Simulation summary

compound & space group & system & functional & remark & result \\
\hline
amorphous Ga2O3 & - & O atom (bonded to 3 Ga; 2.76 Å from the defect) at an O vacancy holding one H (charge +1; as H on metal; the missing O was bonded to 3 Ga; nearest metals Ga at 1.7 Å, Ga at 2.1 Å, Ga at 2.3 Å, Ga at 3.3 Å and Ga at 3.3 Å) & LAK on r2SCAN geometries & such values missed their lab check; a learned potential made the glass & ¹⁷O C_Q 5.00 MHz \\
β-Si3N4(0001) surface terminated with 6.0 OH and 6.0 NH per nm² & - & band of the bend of OH bonded to Si (mixed with the antisymmetric Si-N stretch of NH bonded to two Si; Si-O stretch of OH bonded to Si; 9 modes per cell), cell covering 1.5 square nanometres & rev-vdW-DF2 & not checked against measurements & per-cell infrared absorption intensity for light polarized normal to the surface 220 km/mol \\
the reaction Al(CH3)2Cl* → Al(CH3)Cl* + CH3* on Al-terminated Al3Ta(110) precovered with 15.1 F per nm² & - & 1.4 nm² cell & rev-vdW-DF2 & this method missed its lab check on clean surfaces' barriers; the surface itself rearranges; the layer rearranges into a lower form than its reference; the layer has a lower arrangement that the search missed; the saddle has no imaginary mode on a rigid slab; counts from the reactant's rearranged layer; the search may have missed a lower arrangement of the layer; may include a further rebuilding of the surface & E_TS − E_IS, with the adsorbed reactant as initial state 1.98 eV \\
hexagonal La2O3 & P-3m1, No. 164 & Sb_La, net spin moment: 1 μB for charge -1, 0 μB for charge -2, metastable defect configuration for charge -1 & DD-r2SCAN & one charge is never the lowest (negative U); such values missed their lab check & energy released on relaxing charge state -1 from the equilibrium geometry of charge state -2 to its own 1.01 eV; Huang–Rhys factor on the q = -1 potential energy surface, starting from the q = -2 structure 40; effective mode energy in charge state -1, one-dimensional -1/-2 configuration coordinate 20 meV; energy released on relaxing charge state -2 from the equilibrium geometry of charge state -1 to its own 1.15 eV; Huang–Rhys factor on the q = -2 potential energy surface, starting from the q = -1 structure 41; effective mode energy in charge state -2, one-dimensional -1/-2 configuration coordinate 24 meV \\
MgZn3Se4 & P-43m & Na on Mg's site, an ordered alloy & HSE06 & not converged with the cell's size; a lower state may be missing; a charge may not be stable; not checked against measurements & zero-phonon energy for electron capture at a centre of charge 0 2.38 eV; reorganization energy for electron capture by the q = 0 defect 0.41 eV; average phonon energy for electron capture in charge state 0 21 meV; lower bound on the Huang–Rhys factor S for electron capture in charge state 0 19.4; classical barrier for electron capture by multiphonon emission at a center of charge 0 2.33 eV; luminescence peak if a centre of charge 0 captures an electron radiatively 1.96 eV \\
MgCl2(10-14) & - & reaction Mg* + 2 Cl* + CNCH3(g) → Mg vacancy + MgCl2(CNCH3)(g) at a top Mg atom (originally bonded to 5 Cl), 1.56 nm² cell & ωB97M-V//r2SCAN+rVV10 & not checked against measurements & overall reaction energy per atom removed 2.37 eV \\
3C-CSi & - & Rh_Si, 3C polytype, charge 0, spin 1/2, about C3v symmetry, nucleus: C with 3 Si at 1.87 to 1.89 Å and 1 Rh at 1.99 Å, 1.99 Å from the atom with the most spin, mean of 3 alike & r2SCAN on HSE06 geometries & in a test radical the isotropic part was over 25% off the all-electron value & isotropic HFCC for ¹³C -0.74 MHz; dipolar ¹³C hyperfine coupling constant T (A∥ = a_iso + 2T) 3.16 MHz \\
non-crystalline In-Ga oxide of metal composition In:Ga = 1:5 & - & O atom (bonded to 2 In and 1 Ga; 3.31 Å from the defect) at an O vacancy holding two H (charge +2; as one H on metal and a hydroxyl; the missing O was bonded to 3 Ga; nearest metals Ga at 1.9 Å, Ga at 2.2 Å, Ga at 2.3 Å, In at 3.5 Å and Ga at 3.7 Å) & LAK on r2SCAN geometries & such values missed their lab check; a learned potential made the glass & ¹⁷O C_Q 4.04 MHz \\
non-crystalline In-Ga oxide of metal composition In:Ga = 2:1 & - & In atom (bonded to 6 O; 3.82 Å from the defect) at an O vacancy holding one H (charge +1; as H on metal; the missing O was bonded to 3 In and 1 Ga; nearest metals In at 2.2 Å, In at 2.2 Å, In at 2.2 Å, Ga at 2.3 Å and Ga at 4.0 Å) & HSE06 on r2SCAN geometries & such values missed their lab check, which had only other elements; a learned potential made the glass & ¹¹⁵In quadrupolar coupling constant C_Q 182 MHz \\
unsupported 6-cation-layer HfO2 (101) slab cleaved from the tetragonal P42/nmc phase & - & indexed on a 3.6 × 3.6 × 5.2 Å cell, with 2 H2O taken up on each face, doped with 1 La for Hf and 1 interstitial H per 45 Å² cell, dopants in the middle layers & r2SCAN+rVV10 & not checked against measurements; sensitive to the arrangement of H; the k-mesh can miss a band edge & ionisation energy at the face with the higher vacuum level before doping 6.91 eV; E_vac − E_VBM at the face with the lower vacuum level before doping 6.05 eV; E_A at the face with the higher vacuum level prior to doping 3.02 eV; EA of the face with the lower vacuum level before doping 2.16 eV; calculated band gap (counting any surface states) 3.9 eV \\
Co at the Σ9 symmetric tilt grain boundary with [1-10] tilt axis and (221) habit plane in fcc Ir & - & one impurity atom per 0.89 nm² & PBEsol & the same calculation in r2SCAN missed its lab check & segregation energy at the most stable site, relative to a substitutional site in bulk Ir (negative = favorable segregation) -0.04 eV \\
ordered In0.25Al0.75As & P-43m, No. 215 & Ti_Al, alloy with ordered site occupancies & HSE06 & - & shortest Ti–As bond length, q = +1 2.48 Å; off-center distance of the Ti dopant, charge state +1 0.01 Å; shortest Ti–As bond length, q = 0 2.54 Å; off-center distance of the Ti dopant, charge state 0 0.01 Å; shortest Ti–As bond length, q = -1 2.58 Å; off-center distance of the Ti dopant, charge state -1 0.01 Å \\
conversion of adsorbed BH3 to adsorbed BH2 plus adsorbed hydrogen on Ru(0001) covered beforehand by 1.3 hfac per nm² & - & 1.59 nm² cell, hfac: hexafluoroacetylacetonate & optB88-vdW//rev-vdW-DF2 & the same calculation in rev-vdW-DF2 missed its lab check on clean surfaces' barriers & E_TS − E_IS, with the adsorbed reactant as initial state 0.33 eV; reverse activation energy relative to the separately adsorbed products 0.19 eV \\
bare Pd(111) & - & ordered monolayer of the thiol C10H5F17S (R-SH → RS* + ½ H2, R = 1H,1H,2H,2H-perfluorodecyl), 2.54 molecules per nm², 1 per cell & BEEF-vdW on rev-vdW-DF2 geometries & this kind of calculation missed its lab check; r2SCAN+rVV10's magnetism here may be an artefact; such changes were mostly too negative & overlayer-induced change in work function ΔW -0.15 eV \\
wurtzite AlN & P6_3mc, No. 186 & Al_N, total magnetic moment 1 μB for q = -1 and 0 μB for q = -2 & DD-r2SCAN + one-dimensional multiphonon theory with HSE06 coupling & other routes probably dominate; depends on where the coupling is taken; such values missed their lab check badly, and real capture can be far faster & direct multiphonon electron capture cross-section at 300 K, charge state -1 6.3e-22 cm² \\
amorphous SiO2 with a surface OH density of 4.1 nm⁻² & - & surface O atom (bonded to Si, and to Ti of the adsorbate; 0.5 Å below the adsorbate-free surface's top heavy atom; one of 2 alike) beside the adsorbed product of the step O-H* + O-TiBr3* → (O)2TiBr2* + HBr (earlier: TiBr4 binds at O-H and loses Br as HBr), surface concentration Γ = 0.69 nm⁻² & r2SCAN on r2SCAN+rVV10 geometries & one small patch, and a learned potential made the glass; the surface is metastable, as it has a lower form; the product may have lower forms & O Bader charge (ground state) -1.34 e; Q_Bader of O (final state, incl. core-hole charge) -0.80 e; max–min spread in initial-state O 1s chemical shifts among like atoms 0.07 eV \\
interstitial H in amorphous Ga-Zn oxide (Ga:Zn = 2:1) & - & mean over sites & HSE06 + transition-state theory with r2SCAN prefactors & a learned potential made the glass; not checked against measurements & common logarithm of the jump frequency in s⁻¹, lowest-barrier step from H on a metal to a hydroxyl group, charge -1, 250 °C -1.2 \\
gas-phase dissociation MnCp(CO)(PF3) → MnCp(PF3) + CO & - & - & PBE0-D3(BJ)//ωB97X-D3(BJ) & not checked against measurements; a ground state's spin is unsure & 0 K bond dissociation energy 1.23 eV \\
hydroxylated monoclinic HfO2(001), with 7.6 bridging OH per nm² & - & F atom (bonded to Hf of the surface) of reacted ClF3 (split into ClF2 (on Hf and O) and F (on Hf)), coverage 0.95 per nm² & r2SCAN on r2SCAN+rVV10 geometries & other products may be lower & F Bader charge (ground state) -0.74 e; Q_Bader of F (final state, incl. core-hole charge) 0.02 e; number of electrons gained by the adsorbate on core-hole formation from Bader analysis, which overestimates the charge transfer 0.20 \\
gaseous PCl2(NCO) & - & name: dichloro(isocyanato)phosphine & G0W0@ωB97X-D3(BJ)//ωB97X-D3(BJ) & - & binding energy of occupied level 1, counted from the highest, with levels of like energy grouped 10.3 eV; binding energy of occupied level 2, counted from the highest, with levels of like energy grouped 11.7 eV; binding energy of occupied level 3, counted from the highest, with levels of like energy grouped 12.0 eV; binding energy of occupied level 4, counted from the highest, with levels of like energy grouped 12.5 eV; binding energy of occupied level 5, counted from the highest, with levels of like energy grouped 12.8 eV; binding energy of occupied level 6, counted from the highest, with levels of like energy grouped 13.0 eV \\
O interstitial near the amorphous HfO2/monolayer MoS2 interface & - & a-HfO2 side, 3.7 Å from interface 2, nearest neighbors 1 Hf and 1 O (q = +1), 3 Hf (q = -2) & TASK & one site in one model; one charge is only metastable; the glass itself may hold the carrier; the defect moves or rebonds away from this site; its depth differs with its charge; the same calculation in HSE06 missed its lab check & E_t − E_V (+1/0, ML MoS2) -0.65 eV \\
the gas-phase dissociation BMe2(hfac) → BMe2 + hfac & - & hfac: hexafluoroacetylacetonato & r2SCAN-D4//ωB97X-D3(BJ) & not checked against measurements & 0 K bond dissociation energy 5.41 eV \\
wurtzite GaN & P63mc & Ca on Ga's site next to Cd on Ga's site, charge +1, spin 3/2, about C1 symmetry, nucleus: N with 3 Ga at 1.96 to 1.98 Å and 1 Ca at 2.26 Å, with the most spin & PBEsol on HSE06 geometries & a state with opposed spins is lower; the ground state is unsure & a_iso(¹⁴N) 3.69 MHz; ¹⁴N anisotropic hyperfine constant b (A∥ = a + 2b) 5.14 MHz; ¹⁴N quadrupole coupling constant e²qQ/h -0.35 MHz; ∫(ρ↑ − ρ↓) dV over the atom's Voronoi cell 0.355 electrons \\
cubic InP & F-43m, No. 216 & Sn_In–Cd_In center, charge 0, atom: P with 1 Sn at 2.50 Å, 2 In at 2.57 Å and 1 Cd at 2.58 Å, 2.5 Å from the defect & r2SCAN ΔSCF & such values missed their lab check, which had only other elements; one k-point can split like atoms by about 0.3 eV & P 2p core-level binding energy shift from the defect-free crystal 0.13 eV; P 2p BE shift due to initial-state effects, relative to the perfect lattice 0.13 eV; ΔE_B(P 2p) due to final-state effects (vs. the pristine host) 0.00 eV \\
tetragonal O3SrTi & I4/mcm, No. 140 & substitutional vanadium impurity at the Ti site, charge 0, spin 1/2, about C1 symmetry, nucleus: Ti with 6 O at 1.87 to 2.05 Å, 3.87 Å from the atom with the most spin, mean of 2 alike & HSE06 & hardly checked against measurements for such a metal; some of the distortion may be the host's own & A_iso(⁴⁷Ti) 1.07 MHz; axial component of the ⁴⁷Ti hyperfine tensor, (A∥ − a_iso)/2 0.11 MHz \\
fluorinated (-111) facet of m-HfO2 carrying 18.3 F per square nanometre & - & reaction Hf* + F* + NH3(g) → Hf(NH2)* + HF(g) at a top Hf atom (originally bonded to 6 F; already out on the surface, 6.3 Å from its lattice site), surface: rebuilt, cell area: 1.31 nm² & rev-vdW-DF2//r2SCAN+rVV10 & not checked against measurements; the surface has many rebuilt forms, and lower ones may exist; the surface is metastable, as it has a lower form & reaction energy ΔE for taking up the ligand 0.85 eV \\
a Ga vacancy with added 2 H near the interface of Al2O3 on GaN(0001) & - & 3.4 Å into the GaN from interface 1, the Ga face, (0001), of GaN against Al2O3 & r²SCAN & one site in one model; includes a wider rearrangement of the stack; the same calculation in HSE06 missed its lab check & (+3/+2) charge transition level above the VBM of GaN 0.43 eV; (+2/-1) charge transition level above the VBM of GaN 0.61 eV \\
aqueous-phase splitting of the Ga(OH)2(H2O)-OZn(OH)(H2O)2 cluster at its Ga-O linkage by H3PO4 (model for IGZO, ITO and other In, Ga, Zn or Sn oxides) & - & reactants plus 3 explicit H2O, etchant conc. 1 M, direct non-adduct route & ωB97M-V/C-PCM//B3LYP-D4 & this method missed its lab check; includes the metal's uptake of water; the metal may hold too few waters; forms with a further bridge, which can be much lower, were left out & reactant-complex free energy at 25 °C, referenced to the free reactants -63.7 kJ mol⁻¹; TS Gibbs energy relative to the separated reactants at 25 °C (Ga-O formation, Ga-O rupture, H transfer) -16.8 kJ mol⁻¹; ΔG(separated reactants → product complex) at 25 °C -73.6 kJ mol⁻¹ \\
non-crystalline Ga-Zn oxide of metal composition Ga:Zn = 5:1 & - & Ga atom (with a share of the trapped electrons; neighbours O at 1.90, 1.94 and 1.95 Å; H at 2.07 Å; nearest metal Ga at 2.57 Å; 1.61 Å from the defect) at an O vacancy holding one H (charge -1; as H on metal; the missing O was bonded to 3 Ga; nearest metals Ga at 1.6 Å, Ga at 1.7 Å, Ga at 2.2 Å, Ga at 3.2 Å and Ga at 3.3 Å) & r²SCAN & not checked against measurements; a learned potential made the glass; metals trap two of the electrons; without the cell's charged background, about 0.2 eV higher per unit of positive charge; with the core hole its sign may differ & Ga 1s binding energy shift in the initial-state approximation, relative to the Ga mean in the pristine film 0.18 eV; ΔE_B(Ga 1s, initial state) with respect to the same site in the defect-free cell -0.02 eV \\
AlI adsorbed on the Cl-precovered (7.8 nm⁻²), Al/Ir-terminated IrAl(110) surface & - & 1.02 nm² of surface per periodic cell & RPBE//rev-vdW-DF2 & the same calculation in rev-vdW-DF2 missed its lab check on clean surfaces; the layer rearranges into a higher form than its reference, and a lower one may exist & adsorption energy E_ads (negative = bound) -2.51 eV; change in E_ads with respect to the pristine surface (positive = less strongly bound) 0.49 eV \\
InGaZnO4 (amorphous, initially bare) after HF adsorption to a surface coverage of 3.4 per square nanometer & - & removal of one surface atom as H2O(g), simulation cell with a 1.16 nm² cross-section parallel to the surface & rev-vdW-DF2//r2SCAN+rVV10 & not checked against measurements; a rebuilt layer, which a real surface needn't reach; an upper bound; one patch of a glass that a learned potential made & E_removal (easiest site found, any ligands from the surface) 2.03 eV \\
one excess Fe atom in hydrogenated a-SiN at 20 at.% H & - & charge state +3, E_F at midgap, averaged over the lowest-energy site of each cell & r2SCAN+rVV10 on r2SCAN geometries & not checked against measurements; the glass is a bond-switching model; the guest binds to a flaw of the glass in some cells & solution energy referenced to bulk Fe 5.55 eV; formation energy with μ_Fe set to the energy of an isolated Fe atom 0.66 eV \\